DFT-HSE06 gives Cd5STe4 (space group Imm2, orthorhombic) a calculated direct gap E_g,dir of 1.327 eV.
HSEsol+SOC predicts that a (11-20) film of MgCuAs (about 8 Å thick (on the ordered crystal's own axes), with Hg for the outermost Mg) has a calculated direct gap E_g,dir of 0.701 eV.